rhombohedral NaW₃C₂N₂ [#160]
functional: r2SCAN
magnetization M: 0.00 μB per atom

rhombohedral RbLi₂Sc₃O₆ [#160]
functional: r²SCAN+rVV10
magnetization M: 0.00 μB per atom

trigonal ordered Cd₀.₅Zn₀.₅I₂ [#164]
functional: r²SCAN+rVV10
magnetization M: 0.00 μB per atom

tetragonal YScMg₁₄ [#123]
functional: r2SCAN
magnetization M: 0.00 μB per atom

zinc silicate-III [#62]
functional: HSE06
magnetization M: 0.00 μB per atom

cubic Fe₂NiRu [#225]
functional: r2SCAN
magnetization M: 0.00 μB per atom

hexagonal LiP₃H₂ [#178]
functional: r2SCAN
magnetization M: 0.00 μB per atom

monoclinic Hf₅ZrN₃ [#12]
functional: r2SCAN
magnetization M: 0.00 μB per atom

monoclinic CoNiBeSi [#4]
functional: r2SCAN
remark: the magnetic order is undecided
magnetization M: 0.24 μB per atom

orthorhombic Mg₁₁Ni₂₄VO₃₆ [#65]
functional: r²SCANh
remark: the magnetic order is undecided
magnetization M: 0.04 μB per atom

rhombohedral Sn₃GeW₄O₁₆ [#146]
functional: r²SCANh
magnetization M: 0.00 μB per atom

cubic Ba₂PtTiO₆ [#225]
functional: r²SCAN+rVV10
magnetization M: 0.00 μB per atom